Q: What does r²SCAN give for TiVN2 [R-3m] (1 + 1 superlattice)?
A: The volume per atom is 9 Å3/atom.

Task: estimate the rigid-ion Morse (force field) result for ordered Si0.5Ge0.5O2 [I-4] (superlattice with a 1 + 1 repeat) (remark: doubtful).
Answer: volume per atom 19 Å3/atom

Q: What does r²SCAN give for Ga4PN2Sb [I-4]?
A: The volume per atom is 17 Å3/atom.

Q: What does PET-OMat-S (machine-learned potential) give for Ni2GaSnAl [P2/c] (superlattice with a 2 + 2 repeat)?
A: The volume per atom is 15 Å3/atom.

Q: What does GGA-PBEsol give for TaNbGa [I4mm]?
A: The volume per atom is 17 Å3/atom.

Task: estimate the r²SCAN result for ordered AlAs0.5P0.5 [P-6m2] (superlattice with a 1 + 1 repeat).
Answer: volume per atom 17 Å3/atom

Q: What does HSE give for Zn2Cd2S2SeTe [C2] (superlattice with a 1 + 1 repeat)?
A: The volume per atom is 26 Å3/atom.

Task: estimate the GGA-PBEsol result for CaPd2SiP [I4mm].
Answer: volume per atom 17 Å3/atom

Task: estimate the MACE-MPA-0 (machine-learned potential) result for Nb2Co4AlGa [P4/nmm] (superlattice with a 2 + 2 repeat).
Answer: volume per atom 13 Å3/atom

Task: estimate the GGA-PBEsol result for YPtGe2 [Cmcm].
Answer: volume per atom 19 Å3/atom

Task: estimate the HSE result for TaNbFe [Fmmm].
Answer: volume per atom 15 Å3/atom

Q: What does HSE give for GaVO4 [I-4]?
A: The volume per atom is 21 Å3/atom.

Task: estimate the PET-OMAD-S (machine-learned potential) result for HfZrGa2Sn4 [Cmme] (superlattice with a 2 + 2 repeat).
Answer: volume per atom 21 Å3/atom

Q: What does MACE-MPA-0 (machine-learned potential) give for MnRhZn2 [P4/mmm]?
A: The volume per atom is 14 Å3/atom.

Q: What does r²SCAN give for MoWB [P4/mbm] (superlattice with a 1 + 1 repeat)?
A: The volume per atom is 12 Å3/atom.

Q: What does BEEF-vdW give for BeGa2Te4 [I-4]?
A: The volume per atom is 30 Å3/atom.